crystal & space group & system & theory & remark & result \\
\hline
monoclinic Cd3HgSn2Si2P8 & C2 & - & PBE0 & doubtful: it includes the strain energy of another functional's geometry & energy of mixing from Hg2SnSiP4 and Cd2SnSiP4 in the Ama2 structure -1.287 meV/atom \\
cubic BaLaAl2O6 & Fm-3m & K(La) defect, 1 out of 4 & TM & doubtful: the average over energy may be far from the value at the Fermi level itself, and can even change the other way & density of states within about 0.4 eV of the Fermi level 0.709 states/eV per atom \\
cubic CdS & F-43m & Pd(Cd) defect, 1 out of 16 & PBEsol+DMFT & - & largest lasting moment of a d shell in the paramagnet 0.984 μB; largest instantaneous moment of a d shell 1.204 μB \\
monoclinic AgGaTe2 (010) & P21/c & d_slab = 4.1 Å & PBEsol & - & ionization energy 5.4 eV \\